harmonic transition-state theory on optB88-vdW//rev-vdW-DF2 gives the reaction TiCp2* → Ti(cyclo[CCHCHCHCH])(Cp)* + H* on Al-terminated Al3Ti(110) (remark: the same calculation in rev-vdW-DF2 missed its lab check on barriers; the barrier may be too low, as DFT didn't follow the whole path) a log10 k_b (s⁻¹ per site, unit coverages) at 300 °C of 3.4.